Relaxed structures from a DFT study of the aqueous cleavage of the Ga-Sb bond of GaCl2(H2O)-SbH2 (a cluster model of GaSb) by H3PO4; 3 further explicit waters

They can include metastable forms and fragments. Learned potentials proposed many of the starting structures.

The products' complex (2 Cl, 1 Ga, 13 H, 8 O, 1 P and 1 Sb atoms, singlet), relaxed in B3LYP-D4 in a continuum of water:
26
pbc="F F F"
O -1.031 -1.569 1.287
Ga 0.6 -2.262 0.563
Cl 0.103 -3.73 -0.972
Cl 1.76 -3.046 2.246
Sb -0.372 -0.285 -3.441
O 1.869 0.763 1.679
P 1.8 0.629 0.107
O 0.915 1.632 -0.54
O 3.292 0.895 -0.358
O 1.482 -0.84 -0.246
O -1.54 1.973 0.541
O -2.535 -0.391 -0.409
O -0.58 0.626 2.665
H -0.881 -0.819 1.94
H -1.663 -1.166 0.576
H 0.106 1.29 -3.929
H -0.613 -0.773 -5.072
H 0.978 0.729 2.145
H 1.247 -0.847 -3.451
H 3.941 0.223 -0.086
H -0.655 1.965 0.094
H -1.889 2.873 0.455
H -2.132 -0.493 -1.292
H -2.307 0.534 -0.142
H -1.056 1.256 2.064
H -0.839 0.832 3.576

An intermediate (2 Cl, 1 Ga, 13 H, 8 O, 1 P and 1 Sb atoms, singlet), relaxed in B3LYP-D4 in a continuum of water:
26
pbc="F F F"
O 1.868 -3.356 0.733
Ga -1.175 -1.502 -0.414
Cl -1.419 -3.418 0.798
Cl -3.232 -0.53 -0.354
Sb 0.007 -1.592 -2.754
O 1.18 1.229 2.148
P 1.146 0.068 1.124
O 2.049 -1.02 1.762
O 1.826 0.473 -0.215
O -0.287 -0.388 0.899
O -0.618 2.984 1.953
O -1.81 2.396 -0.421
O 0.532 2.003 -1.767
H -0.349 2.166 -1.343
H 0.914 -3.565 0.778
H 1.273 -2.564 -2.115
H -0.897 -2.99 -3.185
H 1.29 1.096 -0.853
H 2.005 -1.955 1.334
H 2.055 -3.298 -0.22
H -1.265 2.896 2.671
H 0.43 1.953 2.073
H -2.429 3.051 -0.779
H -2.311 1.555 -0.389
H 0.337 1.512 -2.581
H -1.12 2.797 1.118

An intermediate (2 Cl, 1 Ga, 13 H, 8 O, 1 P and 1 Sb atoms, singlet), relaxed in B3LYP-D4 in a continuum of water:
26
pbc="F F F"
O 2.002 -2.352 -1.738
Ga -1.281 -1.179 1.725
Cl -1.269 -3.092 2.829
Cl -2.517 0.319 2.8
Sb -2.078 -1.469 -0.779
O 2.054 1.361 1.341
P 1.303 0.177 0.638
O 2.5 -0.734 0.203
O 0.431 0.603 -0.509
O 0.488 -0.565 1.732
O 0.435 3.243 2.064
O 0.794 -0.294 -3.044
O -1.461 2.446 0.263
H 1.432 0.275 -3.499
H 1.553 -1.703 -2.341
H -3.487 -2.371 -0.933
H -2.422 -0.055 -1.606
H -0.855 1.75 -0.089
H 2.294 -1.419 -0.53
H 1.317 -3 -1.509
H 0.098 3.107 2.963
H 1.441 2.11 1.673
H 0.655 0.126 -2.159
H -0.987 -2.283 -1.754
H -2.109 1.956 0.794
H -0.33 3.041 1.463

An intermediate (2 Cl, 1 Ga, 13 H, 8 O, 1 P and 1 Sb atoms, singlet), relaxed in B3LYP-D4 in a continuum of water:
26
pbc="F F F"
O -2.991 0.998 0.382
Ga 0.392 0.112 -1.408
Cl 1.173 -1.958 -2.06
Cl 0.07 0.996 -3.508
Sb 3.187 1.185 -1.4
O 1.303 0.238 2.935
P 0.19 0.042 1.817
O 0.863 -0.245 0.478
O -0.665 1.274 1.835
O -0.592 -1.252 2.275
O -0.132 2.017 -0.686
O -1.503 -0.527 -1.18
O -1.212 -2.83 0.231
H 1.906 -0.518 3.05
H -2.291 1.128 1.063
H 4.366 0.4 -0.453
H 4.14 1.297 -2.808
H -3.693 0.496 0.823
H -1.52 -1.406 -0.723
H -0.866 2.432 -1.168
H 3.532 2.755 -0.834
H -0.401 1.963 0.27
H -2.103 0.069 -0.633
H -0.837 -1.884 1.536
H -0.439 -3.257 -0.176
H -1.879 -3.527 0.34

The products' complex (2 Cl, 1 Ga, 13 H, 8 O, 1 P and 1 Sb atoms, singlet), relaxed in B3LYP-D4 in a continuum of water:
26
pbc="F F F"
O -0.868 -1.55 1.368
Ga 0.773 -2.162 0.56
Cl 0.253 -3.652 -0.948
Cl 2.029 -2.921 2.182
Sb -0.158 -0.247 -3.405
O 2.234 0.737 1.696
P 2.191 0.65 0.113
O 1.281 1.836 -0.401
O 3.558 0.784 -0.438
O 1.461 -0.662 -0.274
O -1.201 1.886 0.519
O -2.359 -0.409 -0.46
O -0.243 0.615 2.692
H -0.691 -0.781 1.998
H -1.508 -1.185 0.677
H 0.764 1.191 -3.561
H -0.502 -0.275 -5.089
H 1.346 0.694 2.155
H 1.226 -1.237 -3.609
H -1.751 1.168 0.125
H 0.329 1.846 -0.082
H -1.694 2.712 0.4
H -1.969 -0.528 -1.349
H -3.306 -0.605 -0.552
H -0.696 1.251 2.084
H -0.499 0.844 3.599
